Task: estimate the MS2 result for a neutral oxygen self-interstitial in Mg<sub>2</sub>GeSiO<sub>6</sub> (space group #146) (40-atom cell, μ<sub>i</sub> = μ<sub>i</sub>(pure element)) (remark: doubtful: it includes the strain energy of another functional's geometry).
Answer: formation enthalpy 2.19 eV

Q: What does r2SCAN+rVV10 give for SnGe3O8 (space group P2) (remark: doubtful: it includes the strain energy of another functional's geometry)?
A: The formation energy per atom is -1.91 eV per atom.